DFT results

triclinic Cs1 Lu1 P2 S6 in P1̄, #2 by r²SCAN+rVV10 => E_form -1.1 eV atom⁻¹
orthorhombic Pt5 W1 in Cmmm, #65 by r2SCAN => unscreened Drude plasma frequency ħω_p 4.10 eV, lowest bare plasma energy over all polarisations 3.49 eV, α_s (opaque sample) 33 %, visible light transmittance of a 10 nm film 9 %, hyperbolic bandwidth 0.00 eV, average interband ε₂ between 800 and 2500 nm 56
hexagonal Rh1 Sb2 Sc6 in P6̄2m, #189 by r2SCAN => logarithmic volume derivative of the magnetic moment 0.58, bulk modulus 80.4 GPa
tetragonal O7 Pa1 Rb1 V2 in P4/mmm, #123 by HSE06 => calculated E_g^dir 2.15 eV, calculated band gap with SOC 2.05 eV
tetragonal F6 Na1 Rh1 Tl1 in P4₂nm, #102 by HSE06 => calculated E_g 0.0 eV
tetragonal ordered ZrAgGe₀.₅Si₀.₅As in P4̄m2, #115 by r2SCAN => ε_1 at 633 nm 6.7, absorptive part ε_2 of the complex permittivity for 633 nm light 20
tetragonal Ca1 In8 Rh4 in I4/mmm, #139 by r2SCAN (remark: metallic, and in good metals electrons carry most of the heat) => B/G 2.36, v_l 4.39 km/s, transverse speed of sound 2.28 km/s, mean sound velocity v_m 2.56 km/s, Debye temperature 282 K, minimum lattice thermal conductivity 0.68 W/(m·K)
hexagonal Hf1 Se1 in P6̄m2, #187 by r2SCAN => interband imaginary permittivity ε″ at 0.5 eV 18, interband imaginary permittivity ε″ at 0.75 eV 15, interband imaginary permittivity ε″ at 1 eV 15, interband imaginary permittivity ε″ at 1.25 eV 16, interband imaginary permittivity ε″ at 1.5 eV 17, interband imaginary permittivity ε″ at 2 eV 20